First-principles data

[r2SCAN+rVV10] melt-quenched amorphous La17.4Al15.1Hf6.2O61.2 (remark: a learned potential made the glass; this method failed its lab check; its conductivities tend to be low): Allen-Feldman thermal conductivity (600 K) = 0.893 W/(m K)